{"compound": "10^18.9 cm⁻³ Na-doped SnSe from growth at 570 °C and anion share 1", "method": "HSE (33% exact exchange) defect energies in mass action", "log₁₀ of the free-hole density n_h in cm⁻³": 19.42, "log10 of the compensating charge concentration in cm⁻³": 15.16, "thermodynamic supersaturation [eV]": -0.217}
{"compound": "10^19.8 cm⁻³ Ga-doped germanium grown at a temperature of 900 °C", "method": "VASP (PBEsol with hybrid band edges)", "log₁₀ of the free-hole density n_h in cm⁻³": 19.80, "log10 of the compensating charge concentration in cm⁻³": 12.52, "solid solubility as log10(atoms/cm³)": 20.67}
{"compound": "10^20.1 cm⁻³ Be-doped GaSb from growth at 700 °C and anion share 0.56", "method": "VASP (PBEsol with hybrid band edges)", "log₁₀ of the free-hole density n_h in cm⁻³": 20.10, "acceptor level E_A [eV]": 0.0101, "solid solubility as log10(atoms/cm³)": 19.93, "thermodynamic supersaturation [eV]": 0.0883}
{"compound": "solid solution of 10% Ge in Si grown at 800 °C and containing 10^19.25 B dopant atoms per cm³", "method": "VASP (PBEsol)", "log₁₀ of the free-hole density n_h in cm⁻³": 19.25, "solid solubility as log10(atoms/cm³)": 19.40, "thermodynamic supersaturation [eV]": -0.0358}
{"compound": "10^19.97 cm⁻³ Ga-doped silicon grown at a temperature of 1200 °C", "method": "VASP (PBEsol)", "log₁₀ of the free-hole density n_h in cm⁻³": 19.97, "log10 of the compensating charge concentration in cm⁻³": 14.81, "solid solubility as log10(atoms/cm³)": 20.35, "thermodynamic supersaturation [eV]": -0.149}
{"compound": "CuGaSe2, doped with 10^18.5 cm⁻³ Be, grown at 950 °C with anion share 1 and copper share 1", "method": "VASP (PBEsol with hybrid band edges)", "log₁₀ of the free-hole density n_h in cm⁻³": 18.58, "log10 of the compensating charge concentration in cm⁻³": 20.54, "thermodynamic supersaturation [eV]": -0.624}
{"compound": "GaAs with an AlAs content of 40% and beryllium doping of 10^17.6 cm⁻³, for a growth temperature of 900 °C and an anion share of 0.7", "method": "VASP (PBEsol with hybrid band edges)", "log₁₀ of the free-hole density n_h in cm⁻³": 17.52, "thermodynamic supersaturation [eV]": -1.08}
{"compound": "GaAs alloyed with 20% InAs, co-doped with 10^20.6 cm⁻³ Be and 10^19.7 cm⁻³ Se and grown at 900 °C with an anion share of 0.65", "method": "VASP (PBEsol with hybrid band edges)", "log₁₀ of the free-hole density n_h in cm⁻³": 20.17, "acceptor level E_A [eV]": 0.0191, "log10 of the compensating charge concentration in cm⁻³": 19.97, "thermodynamic supersaturation [eV]": 0.0695}
{"compound": "solid solution of 45% Ge in Si grown at 600 °C and containing 10^15.1 Ga dopant atoms per cm³", "method": "VASP (PBEsol)", "log₁₀ of the free-hole density n_h in cm⁻³": 17.95, "acceptor level E_A [eV]": 0.0235, "thermodynamic supersaturation [eV]": -1.13}
{"compound": "10^19.88 cm⁻³ Cd-doped GaSb from growth at 700 °C and anion share 0.9", "method": "Our DFT code (r2SCAN)", "log₁₀ of the free-hole density n_h in cm⁻³": 19.88, "acceptor level E_A [eV]": 0.0120, "solid solubility as log10(atoms/cm³)": 20.32, "thermodynamic supersaturation [eV]": -0.238}
{"compound": "10^20.7 cm⁻³ Al-doped 4H-SiC from growth at 1400 °C and anion share 1", "method": "VASP (PBEsol)", "log₁₀ of the free-hole density n_h in cm⁻³": 20.70, "thermodynamic supersaturation [eV]": 0.634}
{"compound": "ZnTe, doped with 10^19.33 cm⁻³ As, grown at 1000 °C with anion share 0.42", "method": "VASP (PBEsol with hybrid band edges)", "log₁₀ of the free-hole density n_h in cm⁻³": 19.32, "acceptor level E_A [eV]": 0.0495, "log10 of the compensating charge concentration in cm⁻³": 17.57, "thermodynamic supersaturation [eV]": -0.0169}